Calculated properties

* LaTl2BiSe4 (P2/m), neutral Bi vacancy, 32-atom cell, from the pure elements: PBEsol energy of formation 2.9 eV
* Ga3AsSb2 (Pmm2, #25), neutral Li in an interstitial position, 24-atom cell, chemical potentials of the pure elements: PET-OMat-S (machine-learned potential) energy of formation -0.4 eV
* CsSnGaF6 (P1, #1), neutral Ga self-interstitial, 27-atom cell, chemical potentials of the pure elements: N12 (remark: doubtful: it includes the strain energy of another functional's geometry) energy of formation 2.2 eV
* Mn2ZnO6 (P-31m, #162), neutral Mn vacancy, 27-atom cell, chemical potentials of the pure elements: HSE06 (remark: doubtful: it includes the strain energy of another functional's geometry) energy of formation 11.2 eV
* Ga6Te3Se2S (Cm, #8), neutral S-on-Se antisite defect (site 1 of 2), 36-atom cell, chemical potentials of the pure elements: HSE06+D3(BJ) (remark: doubtful: it includes the strain energy of another functional's geometry) energy of formation -0.3 eV
* Ta2NbMoSe8 (P-6m2, #187), neutral Se vacancy (site 1 of 4), 36-atom cell, chemical potentials of the pure elements: r²SCAN (remark: doubtful: it includes the strain energy of another functional's geometry) energy of formation 3.3 eV
* In2Ga4Te5Se, neutral Ga-on-In antisite defect (next to 1 Ga, 2 Se and 1 Te) in a sheet, 36-atom cell, chemical potentials of the pure elements: r²SCAN energy of formation 0.0 eV
* WGa4 (Im-3m, #229), neutral Ga vacancy, W-rich limit, 40-atom supercell: HSE06 (remark: doubtful: it includes the strain energy of another functional's geometry) energy of formation 3.8 eV
* Ta2O5 (Cmmm, #65), neutral P in an interstitial position, 28-atom cell, chemical potentials of the pure elements: vdW-DF3-opt1 (remark: doubtful: it includes the strain energy of another functional's geometry) energy of formation 2.7 eV
* GdSF (P4/nmm), neutral F vacancy, 24-atom cell, from the pure elements: r²SCAN energy of formation 6.1 eV
* La8PtGe5 (I-4), neutral Ge vacancy (site 2 of 2), 28-atom cell, from the pure elements: PBEsol energy of formation 2.3 eV
* Ru2CoCu (P-6m2, #187), neutral Cu-on-Co antisite defect, 36-atom cell, chemical potentials of the pure elements: r²SCAN (remark: doubtful) energy of formation 0.6 eV
* Mg3RhZn8 (Cm), neutral Zn vacancy (site 3 of 4), 36-atom cell, from the pure elements: LDA (remark: doubtful: it includes the strain energy of another functional's geometry) energy of formation 1.1 eV
* TaFePt14 (P4/mmm, #123), neutral N in an interstitial position, 32-atom cell, chemical potentials of the pure elements: SevenNet-0 (machine-learned potential) energy of formation 1.2 eV
* NaHgBiF6 (P3, #143), neutral F vacancy (next to 2 Bi, 8 F, 1 Hg and 1 Na), 27-atom cell, chemical potentials of the pure elements: LDA (remark: doubtful: it includes the strain energy of another functional's geometry) energy of formation 4.3 eV
* TaAs2 (C2/m, #12), neutral Ta-on-As antisite defect (8-fold site), Ta-rich limit, 36-atom supercell: HSE06 (remark: doubtful: it includes the strain energy of another functional's geometry) energy of formation 2.5 eV
* SnGe2Si5 (Pmm2, #25), neutral Si vacancy (next to 2 Ge and 2 Si), 32-atom cell, chemical potentials of the pure elements: PET-OMat-S (machine-learned potential) energy of formation 2.9 eV
* RhPt3Sb8 (R-3, #148), neutral Pt vacancy, 24-atom cell, chemical potentials of the pure elements: WC energy of formation 2.9 eV
* SrAu10Zn2 (P-1, #2), neutral Au vacancy (14-fold site), 26-atom cell, chemical potentials of the pure elements: r²SCAN energy of formation 0.4 eV
* La3Au3Zn8 (P-1), neutral Zn-on-La antisite (17-fold site), 28-atom cell, from the pure elements: vdW-DF-cx (remark: doubtful: it includes the strain energy of another functional's geometry) energy of formation 3.1 eV
* Y8PtSe3S4 (R-3m, #166), neutral B in an interstitial position, 32-atom cell, chemical potentials of the pure elements: optB88-vdW (remark: doubtful: it includes the strain energy of another functional's geometry) energy of formation 2.5 eV
* Ag2SnSb (P21/m, #11), neutral Sn-on-Ag antisite defect (site 2 of 2), 32-atom cell, chemical potentials of the pure elements: PET-OMat-S (machine-learned potential) energy of formation 0.2 eV
* Ti3AuH3 (Pm-3n), neutral C interstitial, 28-atom cell, from the pure elements: r²SCAN energy of formation 2.0 eV
* CaLa2Si2 (P4/mbm, #127), neutral La vacancy, 30-atom cell, chemical potentials of the pure elements: PET-MAD-S 1.6 (machine-learned potential) energy of formation 2.9 eV